1. YCu3Sb2 (P-3m1): revTPSS (remark: doubtful: it includes the strain energy of another functional's geometry) formation energy -0.4 eV per atom
2. TiNbGe (Pmm2): HSE06 hybrid DFT (remark: doubtful: it includes the strain energy of another functional's geometry) formation energy -0.6 eV per atom
3. TaW5Nb2 (I4/mmm): PET-OMat-S (machine-learned potential) formation energy -0.1 eV per atom
4. Zn4AlGa3O10 (Fmm2): MACE-MPA-0 (machine-learned potential) formation energy -1.8 eV per atom
5. ScPtPd2 (P4/mmm): HSE06 hybrid DFT formation energy -1.1 eV per atom
6. Sr2HfZrO6 (Cm): SevenNet-0 (machine-learned potential) formation energy -3.3 eV per atom
7. NbVPt8 (Cmmm): r²SCAN+D3(BJ) formation energy -0.4 eV per atom
8. Cs2Pt (cesium platinide) (Fm-3m): RPA@r²SCAN formation energy -0.1 eV per atom